DFT results

Formula, Space group, System, Method, Remark, Result
gaseous MoCpCl2⁺, -, "triplet, cation of: dichloro(cyclopentadienyl)molybdenum", ωB97M-V//ωB97X-D3(BJ), "the singlet is spin-contaminated, so the true gap is probably about twice this", "singlet–triplet splitting ΔE_ST (singlet minus triplet, no ZPE) 0.22 eV"
AlCl3 on an otherwise clean Cu(100) surface, -, molecularly adsorbed at 0.99 per nm², vdW-DF2, -, minimum Al-Cu distance between adsorbate Al and surface Cu 2.66 Å
c-boron nitride, -, "complex formed by a vacant B site and H in an interstitial position (Vac_{B}–H_{i}), ground-state configuration in each charge state", DD-r²SCAN, not checked against measurements, "lowest eigenvalue of the elastic dipole tensor in charge state 0 (positive for lattice expansion) 3.9 eV; P_2 (q = 0), elastic dipole tensor eigenvalue with P_1 ≤ P_2 ≤ P_3 (positive for expansion) 3.9 eV; P_1 in the 0 charge state (elastic dipole principal values ordered P_1 ≥ P_2 ≥ P_3, positive for dilatation of the crystal) 9.3 eV"
the reaction TiCpCl3* + H* → TiCpCl2* + HCl* on Si-terminated C54-TiSi2(111), -, -, harmonic transition-state theory on optB88-vdW//rev-vdW-DF2, "the same calculation in rev-vdW-DF2 missed its lab check on barriers; only an estimate, as no saddle converged", "base-10 logarithm of the per-site forward rate constant in s⁻¹ at 200 °C and unit coverages 1.1; base-10 logarithm of the per-site forward rate constant in s⁻¹ at 300 °C and unit coverages 3.1; base-10 logarithm of the per-site forward rate constant in s⁻¹ at 400 °C and unit coverages 4.4; log10(k_rev/s⁻¹) at 300 °C, per site at unit coverages 9.4"
Mn_W + H adatom pair in a suspended 2H-WS2 monolayer, -, -, dielectric-dependent range-separated hybrid r²SCAN, -, equilibrium charge state at midgap 0.00 e; upper limit of the stable charge-state range 1 e; smallest stable q (signed) -1 e
vapor-phase elimination of atomic Cl from RuHCl3 to give RuHCl2, -, -, ωB97M-V//ωB97X-D3(BJ), not checked against measurements; a ground state's spin is unsure, "bond strength (BDE, 0 K) 2.38 eV"
isolated neutral In–Sn atom pair, -, "stationary Sn atom bombarded by In at the stated lab energy, classical treatment, repulsive wall only, lowest state found", scalar-relativistic r²SCAN, not checked against measurements, nuclear stopping cross-section S_n(E) at E = 197 eV 535 eV Å²; nuclear stopping cross-section S_n(E) at E = 590 eV 1060 eV Å²; nuclear stopping cross-section S_n(E) at E = 1967 eV 1990 eV Å²; nuclear stopping cross-section S_n(E) at E = 5902 eV 3240 eV Å²
gas-phase H2O⁺ formation via e⁻ + Ru(CO)3(OH2) → Ru(CO)3 + H2O⁺ + 2e⁻, -, -, B2GP-PLYP-D3(BJ)//ωB97X-D3(BJ), not checked against measurements, "E_th (thermochemical, 0 K) 13.51 eV"
reduced-density amorphous InGaZnO4 (ρ = 4.75 g cm⁻³), -, "O atom (bonded to 2 In and 1 Ga; 3.06 Å from the defect) at interstitial H (charge -1; as a hydroxyl; nearest metals Zn at 2.4 Å, In at 2.5 Å, Zn at 2.5 Å, Zn at 2.9 Å and Ga at 3.1 Å)", DFT (r2SCAN), "not checked against measurements; a learned potential made the glass; metals trap two of the electrons, and in HSE06 such forms are almost never as stable as charge +1; without the cell's charged background, about 0.2 eV higher per unit of positive charge; with the core hole its sign may differ", initial-state chemical shift of the O 1s binding energy from its mean in the defect-free film -0.24 eV; initial-state O 1s core-level binding energy shift relative to the same atom in the defect-free structure 0.31 eV
tetragonal rutile stannic oxide, -, "complex formed by O-site N and Sn-site Nb (NO–NbSn), net charge 0 e", DFT (r2SCAN), -, ⟨q_Bader⟩ over 2 O atoms at 3.2 Å from the defect centre -1.28 e; ⟨q_Bader⟩ over 2 O atoms at 3.8 Å from the defect centre -1.29 e; q_Bader(Sn) for one atom 4.1 Å from the defect center 2.57 e; q_Bader(Sn) for one atom 4.7 Å from the defect center 2.57 e
the transition state of the gas-phase reaction HfCp2Cl2 + Si(NH2)4 → Hf(NHSi(NH2)3)CpCl2 + CpH, -, singlet path; second reactant: a molecular model of an amino group; surface modeled: silicon nitride, ωB97X-D3(BJ), "another of the model's groups binds in the highest saddle, which may lie too low", length of the forming H–C bond 1.37 Å; forming-bond H-C Mayer BO 0.54
fragmentation of a free CdI molecule into Cd⁺ + I⁻ by inelastic electron scattering, -, -, r²SCAN-D4//ωB97X-D3(BJ), not checked against measurements, "E_th (thermochemical, 0 K) 7.05 eV"
a shorted capacitor of polar (Pca21) Hf0.5Zr0.5O2 (001) between Ti-ended TiN(111) electrodes, -, "8 cation planes thick, ordered alloy, at +2% biaxial strain, rock-salt TiN strained to fit the film, abrupt single-domain model, polarization counted from cubic fluorite", LDA on r²SCAN+rVV10 geometries, "the same calculation in r2SCAN+rVV10 missed its lab check; a band edge is near the Fermi level in r2SCAN+rVV10, so carriers may spill into the film; includes any change in the interface's bonding", change in electron Schottky barrier height on polarization reversal (P away from minus toward the electrode) 0.34 eV
"Ir(111), with a quarter layer of O in fcc hollows (2×2)", -, "etch step *Ir + *OH + HF(g) → *Ir-F + H2O(g) (HF turning OH into H2O; once the site has reacted with 1 HF), 1.02 nm² supercell", r²SCAN+rVV10, not checked against measurements, "pre-reaction adsorption energy, negative for a bound state -0.46 eV; energy of reaction between the separated reactants and the separated products 0.23 eV; E(adsorbed products) − E(separated reactants) -1.23 eV; E_des of the gaseous product 1.46 eV"
gaseous ZnMe(nBu), -, name: butyl(methyl)zinc, ωB97M-V//ωB97X-D3(BJ), -, energy change on structural relaxation of the cation after vertical ionization -0.56 eV
Al3Y, P63/mmc, off-center Cl on Y's site, RPBE, not checked against measurements, "E_f − E_f,min for Cl sites, Al-rich limit bounded by zero native defect formation energy 0.00 eV; E_f − E_f,min for Cl sites, Y-rich limit bounded by zero native defect formation energy 3.89 eV; formation energy above that of the most favorable Cl site, for chemical potentials at the middle of their allowed range 1.84 eV"